We ran DFT (PBEsol) on NbTiSi4 in P21/m, No. 11 and found that its mean density of states in a window of roughly ±0.4 eV centred on EF is 0.423 states/eV per atom. We ran DFT (PBEsol) on an atomically thin sheet of WTaSe4 and found that its WF is 5.37 eV. When NiMn11O16 in P2, No. 3 is calculated with DFT (r2SCAN), the maximum site-projected spin moment is 4.430 μ_B. We ran PET-MAD-S 1.6 (machine-learned potential) on chalcopyrite-type CuPN2 and found that its volume is 9.5 Å^3/atom. We ran DFT (PBEsol) on Zr2CN in P4/mmm (-1.5% biaxial strain in the (100) plane) and found that its mean density of states in a window of roughly ±0.2 eV centred on EF is 0.246 states/eV per atom, its Fermi-surface average of vF is 8.088 10⁵ m/s, its strain energy is 9.743 meV/atom and its average in-plane stress (tensile positive) is -8.578 GPa. We ran DFT (PBEsol) on an atomically thin sheet of VTe2 and found that its maximum site-projected spin moment is 0.958 μ_B. We ran DFT (r2SCAN) on Ti3NbO8 in Pmm2, No. 25 (under biaxial strain of +2.4% in the (010) plane, other dimensions fixed) and found that its calculated bandgap energy is 0.00 eV. When L10 ZnPt is calculated with DFT (PBEsol), the mean density of states in a window of roughly ±0.2 eV centred on EF is 0.216 states/eV per atom and the Fermi-surface average of vF is 11.35 10⁵ m/s.